{"compound": "SrPtSb", "space_group": "P-6m2", "method": "PBEsol", "remark": "without LO-TO splitting", "highest zone-center phonon frequency [cm-1]": 192}